Task: estimate the LDA result for CuAu-ordered CuInS₂ (space group P-4m2, No. 115) (+0.5% uniaxial strain along [110]).
Answer: computed band gap Eg 0.00 eV
In the lab, unstrained CuInS2 (chalcopyrite, I-42d) shows a band gap of 1.55 eV.

Q: What does BEEF-vdW give for MgAgP (space group P4/nmm, No. 129) (remark: without LO-TO splitting)?
A: The highest-frequency Γ mode without LO–TO splitting is 315 1/cm.